According to r2SCAN with HSE06 band edges, antisite Sm on the Rb sublattice in rubidium samarium oxide (RbSmO₂) (R-3m, rhombohedral) (remark: further charges may be stable) has a unpaired electrons outside 4f shells (charge +2) of 0.00 and a unpaired electrons outside 4f shells (charge +1) of 1.